Sn-doped Σ7 (321)[$\bar{1}$11] symmetric tilt grain boundary of bcc Mo, substituting for Mo, 2.69 solute atoms per nm² by PBEsol + Landauer transport (remark: the same calculation in r2SCAN missed its lab check on pure metals' clean boundaries; may not be converged) -> ΔRA relative to the clean boundary 0.157 fΩ m², resistance–area product (RA) 0.895 fΩ m², mean electron reflectance 52.5 %, Landauer conductance per unit cross-sectional area 0.5861 ×10¹⁵ S/m²
Sn at the Σ5 (310)[001] symmetric tilt grain boundary in fcc Ir, substituting for Ir, 4.28 solute atoms per nm² by r²SCAN + Landauer transport (remark: this method missed its lab check on pure metals' clean boundaries; the solute changed the boundary's structure; may not be converged) -> ΔRA relative to the clean boundary 0.048 fΩ m², resistance–area product (RA) 0.837 fΩ m², mean electron reflectance 63.1 %, Landauer conductance per unit cross-sectional area 0.7537 ×10¹⁵ S/m²
Mg at the Σ11 (332)[1$\bar{1}$0] symmetric tilt grain boundary in fcc Cu, substituting for Cu, 0.83 solute atoms per nm² by PBEsol + Landauer transport (remark: the same calculation in r2SCAN missed its lab check on pure metals' clean boundaries; may not be converged) -> ΔRA relative to the clean boundary -0.004 fΩ m², resistance–area product (RA) 0.178 fΩ m², mean electron reflectance 16.6 %, Landauer conductance per unit cross-sectional area 0.9349 ×10¹⁵ S/m²
S at the Σ9 (114)[1$\bar{1}$0] symmetric tilt grain boundary in bcc W, interstitial, 1.17 solute atoms per nm² by r²SCAN + Landauer transport (remark: this method missed its lab check on pure metals' clean boundaries; may not be converged) -> ΔRA relative to the clean boundary 0.11 fΩ m², resistance–area product (RA) 1.44 fΩ m², mean electron reflectance 55.6 %, Landauer conductance per unit cross-sectional area 0.3864 ×10¹⁵ S/m²
Ta in place of Si at the (113) twin boundary in C54-phase TiSi$_{2}$, 2.79 solute atoms per nm², with a the shortest axis and c the longest by LAK + Landauer transport (remark: the same calculation in r2SCAN missed its lab check on pure metals' clean boundaries; may not be converged) -> ΔRA relative to the clean boundary 0.11 fΩ m², resistance–area product (RA) 1.77 fΩ m², mean electron reflectance 51.6 %, Landauer conductance per unit cross-sectional area 0.2920 ×10¹⁵ S/m²
Ti at the Σ19 (331)[1-10] symmetric tilt grain boundary in fcc Al, substituting for Al, 1.15 solute atoms per nm² by PBEsol + Landauer transport (remark: the same calculation in r2SCAN missed its lab check on pure metals' clean boundaries; may not be converged) -> ΔRA relative to the clean boundary 0.090 fΩ m², resistance–area product (RA) 0.428 fΩ m², mean electron reflectance 38.4 %, Landauer conductance per unit cross-sectional area 0.8967 ×10¹⁵ S/m²
fcc Rh Σ3(112)[1$\bar{1}$0] symmetric tilt GB with Mo solute, substituting for Rh, 1.41 solute atoms per nm² by PBEsol + Landauer transport (remark: the same calculation in r2SCAN missed its lab check on pure metals' clean boundaries; the solute hardly binds there; the solute's site lies off the boundary plane; may not be converged) -> ΔRA relative to the clean boundary 0.036 fΩ m², resistance–area product (RA) 0.421 fΩ m², mean electron reflectance 49.2 %, Landauer conductance per unit cross-sectional area 1.167 ×10¹⁵ S/m²
Mn at the hcp Ru Σ7(0001) twist boundary, substituting for Ru, 0.75 solute atoms per nm² by r²SCAN + Landauer transport (remark: this method missed its lab check on pure metals' clean boundaries; what a magnetic solute adds depends strongly on the functional; may not be converged) -> ΔRA relative to the clean boundary 0.030 fΩ m², resistance–area product (RA) 0.657 fΩ m², mean electron reflectance 52.5 %, Landauer conductance per unit cross-sectional area 0.8000 ×10¹⁵ S/m²
interstitial O at the (112)[1-10] symmetric tilt grain boundary in C11b MoSi2, 1.22 solute atoms per nm² by LAK + Landauer transport (remark: the same calculation in r2SCAN missed its lab check on pure metals' clean boundaries; may not be converged; sensitive to the cell, as the crystal has few channels) -> ΔRA relative to the clean boundary -3.7 fΩ m², resistance–area product (RA) 12.6 fΩ m², mean electron reflectance 59.5 %, Landauer conductance per unit cross-sectional area 0.04708 ×10¹⁵ S/m²
P-for-Ni substitution at the (111) twin boundary of MnP-structure NiSi, 2.63 solute atoms per nm² by r²SCAN + Landauer transport (remark: this method missed its lab check on pure metals' clean boundaries; may not be converged) -> ΔRA relative to the clean boundary 0.090 fΩ m², resistance–area product (RA) 1.64 fΩ m², mean electron reflectance 50.1 %, Landauer conductance per unit cross-sectional area 0.3055 ×10¹⁵ S/m²
CsCl-type NiAl bicrystal with Ru-for-Al substitution at its Σ5 (210)[001] symmetric tilt boundary, 5.45 solute atoms per nm² by LAK + Landauer transport (remark: the same calculation in r2SCAN missed its lab check on pure metals' clean boundaries; may not be converged) -> ΔRA relative to the clean boundary 0.532 fΩ m², resistance–area product (RA) 1.38 fΩ m², mean electron reflectance 58.4 %, Landauer conductance per unit cross-sectional area 0.4219 ×10¹⁵ S/m²
W substituting for Al at the Σ5 (310)[001] symmetric tilt grain boundary in L12 Al$_{3}$Sc, 0.95 solute atoms per nm² by r²SCAN + Landauer transport (remark: this method missed its lab check on pure metals' clean boundaries; may not be converged) -> ΔRA relative to the clean boundary 0.11 fΩ m², resistance–area product (RA) 1.90 fΩ m², mean electron reflectance 52.3 %, Landauer conductance per unit cross-sectional area 0.2759 ×10¹⁵ S/m²